Calculated properties

*CH2NH → *CH2N + *H on the Co/Si-terminated CoSi(100) facet by rev-vdW-DF2 (remark: not checked against measurements) -> ΔE of reaction with adsorbates at infinite separation 0.56 eV
gas-phase dissociation Ta(O)Me3 → TaMe3 + O by CCSD(T)//ωB97X-D3(BJ) (remark: not checked against measurements; a ground state's spin is unsure) -> bond strength (BDE, 0 K) 8.72 eV
substitutional Ta at a site 4.7 Å below the Al(111) surface by BEEF-vdW on rescaled rev-vdW-DF2 geometries (remark: the same calculation in rev-vdW-DF2 missed its lab check on pure metals) -> substitutional energy of Ta at the Al site (μ_Ta and μ_Al from the pure solids) -0.86 eV
CuAl2 (space group I4/mcm, tetragonal), randomly placed interstitial N atoms, 11.9 defects per 100 lattice sites, static lattice, directionally averaged by r2SCAN + Kubo-Greenwood on PBEsol geometries (remark: not checked against measurements; a cell changed shape, which a film might not allow) -> residual electrical resistivity 79.6 uOhm cm, specific residual resistivity of the defects ρ_0/c 6.7 μΩ cm per % of sites
Al3Ti (space group I4/mmm, tetragonal), free-standing 0.64 nm thick (001) film, D022 structure, 3 atomic layers, both faces Al-terminated, 300 K, current along [110] by RPBE on rescaled r2SCAN geometries (remark: not checked against measurements) -> Sharvin conductance per unit width with E_F shifted by -0.2 eV 3.09 G₀/nm, Sharvin conductance per unit width with E_F shifted by -0.1 eV 3.57 G₀/nm, Sharvin conductance per unit width with E_F shifted by +0.1 eV 6.15 G₀/nm, Sharvin conductance per unit width with E_F shifted by +0.2 eV 6.00 G₀/nm
one Ti atom on free-standing pristine monolayer GaSe by rev-vdW-DF2 on r2SCAN+rVV10 geometries (remark: the same calculation in r2SCAN+rVV10 missed its lab check; a lower state that displaces an atom of the sheet isn't counted) -> −ΔE_ads at the most stable site, relative to the free atom 2.99 eV
reaction Ti(N(CH3)2)Cl* → Ti(N(CH3)2)* + Cl* on Si-terminated C49-TiSi2(021) (axes a < c < b) by rev-vdW-DF2 -> length of the breaking Ti-Cl bond in the transition state 3.12 Å, modulus of the imaginary harmonic frequency of the transition structure on a rigid slab 59 cm⁻¹, net charge on the adsorbate at the saddle point (Bader partitioning) 0.26 e, zero-point vibrational energy correction to the forward reaction barrier -0.05 eV
amorphous Si2N2O substrate exposing 1.7 NH2, 3.4 OH and 3.4 NH sites per square nanometer, reaction O-H* + HfCp(NMe2)3 → O-Hf(NMe2)3* + CpH (HfCp(NMe2)3 = (cyclopentadienyl)tris(dimethylamido)hafnium), cell footprint 1.18 nm² by optB88-vdW//r2SCAN+rVV10 (remark: not checked against measurements; its edge-sharing tetrahedra may be unusually reactive; one patch of a glass that a learned potential made; the gaseous product is hardly bound there; the slab has a lower form) -> ΔE, separated reactants → adsorbed products -0.80 eV